- Zr2InN [P63/mmc]: PBEsol mean density of states in a window of roughly ±0.4 eV centred on E_F 0.396 states/eV per atom
- Sr2TiMnO6 [#87], neutral vacant titanium site, 40-atom supercell, elemental reference states: LDA ΔE_f 12.15 eV